DFT results

When Cr5Ir [P4/mmm] is calculated with GGA-PBEsol, the wavenumber of the lowest-lying optical phonon at the Brillouin zone centre (negative if imaginary) is 107.6 cm-1.

When a (0001)-oriented rhombohedral intermetallic Au$_{3}$SnBi$_{3}$ surface [R$\bar{3}$, rhombohedral] (11.3 Å film) is calculated with PBEsol+D3(BJ) (remark: doubtful), the DOS near E$_{F}$ (about ±0.2 eV) is 0.503 states/eV per atom.

When the (11-20) surface of Mg2Cd3S5 [R-3m] (7.5 Å film) is calculated with PBEsol+D3(BJ) (remark: doubtful: it includes the strain energy of another functional's geometry), the γ$_{surf}$ is 1.16 J/m2.

We ran HSE on a (1 0 0)-oriented surface of monoclinic InGa$_{2}$Al$_{3}$P$_{6}$ (indium gallium aluminum phosphide) [C2, monoclinic] (17.6 Å film) and found that its average nearest-neighbor distance ⟨d$_{NN}$⟩ is 2.366 Å, its extent of the slab's atomic coordinates along the surface normal is 16.31 Å and its smallest interatomic separation is 2.328 Å.

When the neutral $\mathrm{Vac_{H}}$ defect (3-fold site) in triclinic CsPH [P1, triclinic] (36-atom cell, from the pure elements) is calculated with PET-OMat-S (machine-learned potential), the formation energy is 0.68 eV.

We ran r²SCAN on BaPd3O4 [Pm-3n] and found that its DOS near E$_{F}$ (about ±0.4 eV) is 0.273 states/eV per atom.

When the neutral $\mathrm{Li_{i}}$ defect in rhombohedral cesium strontium trifluoride [R$\bar{3}$c, rhombohedral] (30-atom cell, from the pure elements) is calculated with GGA-PBEsol, the formation energy is 1.50 eV.

We ran GGA-PBEsol on a (1 1 0)-oriented cubic intermetallic Ti$_{2}$MnFe surface [Fm$\bar{3}$m, cubic] (6.2 Å film) and found that its γ$_{surf}$ is 2.83 J/m2.